r²SCAN, for the best-conducting or the mean polarisation run on TaCo₄Ga₃ in I4/mmm (remark: above a zero of ε1 at 1.01 eV that is too damped to count) finished: lowest plasmon energy for the most conductive or the average polarisation = 19.76 eV
PBEsol, for the best-conducting or the mean polarisation run on HfBe2 in P6/mmm, wavelength: 555, thickness: 200 (remark: above a zero of ε1 at 1.14 eV that is too damped to count) finished: lowest plasmon energy for the most conductive or the average polarisation = 17.52 eV
r²SCAN, for the best-conducting or the mean polarisation run on Hf5Sn3O in P63/mcm (remark: above a zero of ε1 at 1.25 eV that is too damped to count) finished: lowest plasmon energy for the most conductive or the average polarisation = 16.16 eV
r²SCAN+rVV10, for the best-conducting or the mean polarisation run on AgMg3Se4 in I-42m (remark: above a zero of ε1 at 1.23 eV that is too damped to count) finished: lowest plasmon energy for the most conductive or the average polarisation = 14.75 eV
r²SCAN, for the best-conducting or the mean polarisation run on Lu₃Pd₄ in R-3, wavelength: 633, thickness: 10 (remark: above a zero of ε1 at 2.38 eV that is too damped to count) finished: lowest plasmon energy for the most conductive or the average polarisation = 11.71 eV
r²SCAN, for the best-conducting or the mean polarisation run on Heusler MgNi₂Sn (remark: above a zero of ε1 at 1.72 eV that is too damped to count) finished: lowest plasmon energy for the most conductive or the average polarisation = 15.17 eV
r²SCAN+rVV10, for the best-conducting or the mean polarisation run on Sc₄P₃S in Cmmm (remark: above a zero of ε1 at 1.06 eV that is too damped to count) finished: lowest plasmon energy for the most conductive or the average polarisation = 18.23 eV
r²SCAN+rVV10, for the best-conducting or the mean polarisation run on Ho₂Mg in Cmcm (remark: above a zero of ε1 at 1.33 eV that is too damped to count) finished: lowest plasmon energy for the most conductive or the average polarisation = 11.93 eV